{"formula": "CuAmOTe", "sg": "P4/nmm", "xc": "r2SCAN meta-GGA", "3d-projected electron count per Cu site in the occupied bands": 9.8, "centroid of the occupied Cu 3d PDOS (EF = 0) [eV]": -2.57, "6d-projected electron count per Am site in the occupied bands": 1.4, "centroid of the occupied Am 6d PDOS (EF = 0) [eV]": -4.33, "5f-projected electron count per Am site in the occupied bands": 6.4, "centroid of the occupied Am 5f PDOS (EF = 0) [eV]": -0.86}
{"formula": "C14H13N5O5", "sg": "P-1", "xc": "r2SCAN+rVV10", "2p-projected electron count per C site in the occupied bands": 2.6, "occupied C 2p band center relative to the valence band maximum [eV]": -5.31, "1s-projected electron count per H site in the occupied bands": 0.7, "occupied H 1s band center relative to the valence band maximum [eV]": -5.96, "2p-projected electron count per O site in the occupied bands": 4.4, "occupied O 2p band center relative to the valence band maximum [eV]": -4.02}
{"formula": "Ba2Pd3Bi5", "sg": "Ibam", "xc": "r2SCAN+rVV10", "6p-projected electron count per Bi site in the occupied bands": 3.5, "centroid of the occupied Bi 6p PDOS (EF = 0) [eV]": -2.97}
{"formula": "lead(II) selenide (PbSe)", "sg": "P63/mmc", "xc": "r2SCAN+rVV10", "6s-projected electron count per Pb site in the occupied bands": 1.9, "occupied Pb 6s band center relative to the valence band maximum [eV]": -7.58, "6p-projected electron count per Pb site in the occupied bands": 1.6, "4p-projected electron count per Se site in the occupied bands": 4.6, "occupied Se 4p band center relative to the valence band maximum [eV]": -2.31}
{"formula": "Pb(HF)2(AsF6)2", "sg": "P-1", "xc": "r2SCAN+rVV10", "4p-projected electron count per As site in the occupied bands": 0.9, "occupied As 4p band center relative to the valence band maximum [eV]": -5.06, "1s-projected electron count per H site in the occupied bands": 0.3, "occupied H 1s band center relative to the valence band maximum [eV]": -5.68, "2p-projected electron count per F site in the occupied bands": 5.5, "occupied F 2p band center relative to the valence band maximum [eV]": -2.31}
{"formula": "SrLaTe2", "sg": "P-3m1", "xc": "r2SCAN+rVV10", "5d-projected electron count per La site in the occupied bands": 2.2, "4f-projected electron count per La site in the occupied bands": 0.2, "centroid of the occupied La 4f PDOS (EF = 0) [eV]": -2.04, "5s-projected electron count per Te site in the occupied bands": 1.7, "centroid of the occupied Te 5s PDOS (EF = 0) [eV]": -12.01, "5p-projected electron count per Te site in the occupied bands": 4.9}
{"formula": "Ca2NiRh4As3", "sg": "P-4m2", "xc": "r2SCAN meta-GGA", "4p-projected electron count per As site in the occupied bands": 3.7, "centroid of the occupied As 4p PDOS (EF = 0) [eV]": -4.48}
{"formula": "Nb4NiGa", "sg": "P4/mcc", "xc": "r2SCAN meta-GGA", "4d-projected electron count per Nb site in the occupied bands": 4.2, "centroid of the occupied Nb 4d PDOS (EF = 0) [eV]": -1.99, "3d-projected electron count per Ni site in the occupied bands": 8.7, "centroid of the occupied Ni 3d PDOS (EF = 0) [eV]": -2.82, "4s-projected electron count per Ga site in the occupied bands": 1.0, "centroid of the occupied Ga 4s PDOS (EF = 0) [eV]": -7.17}
{"formula": "Ni3Cu3Zn2B", "sg": "P-62m", "xc": "r2SCAN meta-GGA", "3d-projected electron count per Ni site in the occupied bands": 8.9, "centroid of the occupied Ni 3d PDOS (EF = 0) [eV]": -1.98, "3d-projected electron count per Cu site in the occupied bands": 9.8, "centroid of the occupied Cu 3d PDOS (EF = 0) [eV]": -3.20, "3d-projected electron count per Zn site in the occupied bands": 10, "centroid of the occupied Zn 3d PDOS (EF = 0) [eV]": -7.62}
{"formula": "C16H11NO", "sg": "P-1", "xc": "r2SCAN+rVV10", "2p-projected electron count per C site in the occupied bands": 2.7, "occupied C 2p band center relative to the valence band maximum [eV]": -4.54, "1s-projected electron count per H site in the occupied bands": 0.6, "occupied H 1s band center relative to the valence band maximum [eV]": -5.51, "2p-projected electron count per O site in the occupied bands": 4.7, "occupied O 2p band center relative to the valence band maximum [eV]": -3.59}
{"formula": "BaSrPI", "sg": "R3m", "xc": "r2SCAN+rVV10", "5p-projected electron count per Ba site in the occupied bands": 6.0, "occupied Ba 5p band center relative to the valence band maximum [eV]": -12.62, "3p-projected electron count per P site in the occupied bands": 5.0, "occupied P 3p band center relative to the valence band maximum [eV]": -0.33, "5p-projected electron count per I site in the occupied bands": 5.7, "occupied I 5p band center relative to the valence band maximum [eV]": -3.44}
{"formula": "C11H17CoNO7S2", "sg": "C2/c", "xc": "r2SCAN+rVV10", "2p-projected electron count per N site in the occupied bands": 3.3, "occupied N 2p band center relative to the valence band maximum [eV]": -5.81, "1s-projected electron count per H site in the occupied bands": 0.6, "occupied H 1s band center relative to the valence band maximum [eV]": -6.82, "3d-projected electron count per Co site in the occupied bands": 7.2, "occupied Co 3d band center relative to the valence band maximum [eV]": -1.86}
{"formula": "NiCu", "sg": "Pmmn", "xc": "r2SCAN meta-GGA", "3d-projected electron count per Ni site in the occupied bands": 8.9, "centroid of the occupied Ni 3d PDOS (EF = 0) [eV]": -1.84, "3d-projected electron count per Cu site in the occupied bands": 9.8, "centroid of the occupied Cu 3d PDOS (EF = 0) [eV]": -2.99}
{"formula": "La2Mg4RhPt", "sg": "Amm2", "xc": "r2SCAN meta-GGA", "5d-projected electron count per Pt site in the occupied bands": 9.2, "centroid of the occupied Pt 5d PDOS (EF = 0) [eV]": -3.47}
{"formula": "Sc3RhGa2AlSn2", "sg": "Amm2", "xc": "r2SCAN meta-GGA", "4p-projected electron count per Ga site in the occupied bands": 2.3, "centroid of the occupied Ga 4p PDOS (EF = 0) [eV]": -3.81, "3p-projected electron count per Al site in the occupied bands": 2.2, "centroid of the occupied Al 3p PDOS (EF = 0) [eV]": -3.93, "5s-projected electron count per Sn site in the occupied bands": 1.3, "centroid of the occupied Sn 5s PDOS (EF = 0) [eV]": -8.35}
{"formula": "KAg2Sb2", "sg": "C2/m", "xc": "r2SCAN+rVV10", "3p-projected electron count per K site in the occupied bands": 6.0, "centroid of the occupied K 3p PDOS (EF = 0) [eV]": -14.44, "4d-projected electron count per Ag site in the occupied bands": 9.8, "centroid of the occupied Ag 4d PDOS (EF = 0) [eV]": -4.78, "5s-projected electron count per Sb site in the occupied bands": 1.7, "centroid of the occupied Sb 5s PDOS (EF = 0) [eV]": -9.34}
{"formula": "C4H6ClCuN10", "sg": "P2/c", "xc": "r2SCAN+rVV10", "3d-projected electron count per Cu site in the occupied bands": 9.5, "occupied Cu 3d band center relative to the valence band maximum [eV]": -1.06, "2p-projected electron count per C site in the occupied bands": 2.4, "occupied C 2p band center relative to the valence band maximum [eV]": -6.44, "2p-projected electron count per N site in the occupied bands": 2.9, "occupied N 2p band center relative to the valence band maximum [eV]": -5.64}
{"formula": "Na6CoBr6Cl2", "sg": "R-3m", "xc": "r2SCAN+U+rVV10", "3d-projected electron count per Co site in the occupied bands": 7.3, "occupied Co 3d band center relative to the valence band maximum [eV]": -3.15, "4p-projected electron count per Br site in the occupied bands": 5.7, "occupied Br 4p band center relative to the valence band maximum [eV]": -1.37, "3p-projected electron count per Cl site in the occupied bands": 5.8, "occupied Cl 3p band center relative to the valence band maximum [eV]": -1.49}
{"formula": "Cu2SnSiAs4", "sg": "I-4", "xc": "r2SCAN meta-GGA", "4s-projected electron count per As site in the occupied bands": 1.7, "centroid of the occupied As 4s PDOS (EF = 0) [eV]": -11.02, "4p-projected electron count per As site in the occupied bands": 3.7, "centroid of the occupied As 4p PDOS (EF = 0) [eV]": -3.18}
{"formula": "La4Mn3RuSi4", "sg": "P-4m2", "xc": "r2SCAN meta-GGA", "4d-projected electron count per Ru site in the occupied bands": 7.4, "centroid of the occupied Ru 4d PDOS (EF = 0) [eV]": -2.58, "3p-projected electron count per Si site in the occupied bands": 3.1, "centroid of the occupied Si 3p PDOS (EF = 0) [eV]": -2.73}
{"formula": "C18H16O5", "sg": "Cc", "xc": "r2SCAN+rVV10", "2p-projected electron count per C site in the occupied bands": 2.7, "occupied C 2p band center relative to the valence band maximum [eV]": -5.33, "1s-projected electron count per H site in the occupied bands": 0.7, "occupied H 1s band center relative to the valence band maximum [eV]": -5.58, "2p-projected electron count per O site in the occupied bands": 4.4, "occupied O 2p band center relative to the valence band maximum [eV]": -4.60}
{"formula": "Ti5CrCo6", "sg": "Cmmm", "xc": "r2SCAN meta-GGA", "3d-projected electron count per Ti site in the occupied bands": 2.9, "centroid of the occupied Ti 3d PDOS (EF = 0) [eV]": -2.40, "3d-projected electron count per Cr site in the occupied bands": 5.1, "centroid of the occupied Cr 3d PDOS (EF = 0) [eV]": -1.87, "3d-projected electron count per Co site in the occupied bands": 7.8, "centroid of the occupied Co 3d PDOS (EF = 0) [eV]": -2.53}
{"formula": "Ag3OsBr2Cl6", "sg": "C2/m", "xc": "r2SCAN+rVV10", "3p-projected electron count per Cl site in the occupied bands": 5.3, "occupied Cl 3p band center relative to the valence band maximum [eV]": -3.67}
{"formula": "HgGa2Te2S2", "sg": "C2", "xc": "r2SCAN+rVV10", "5d-projected electron count per Hg site in the occupied bands": 10, "occupied Hg 5d band center relative to the valence band maximum [eV]": -6.72, "4s-projected electron count per Ga site in the occupied bands": 1.1, "occupied Ga 4s band center relative to the valence band maximum [eV]": -7.42, "4p-projected electron count per Ga site in the occupied bands": 1.8, "5s-projected electron count per Te site in the occupied bands": 1.7}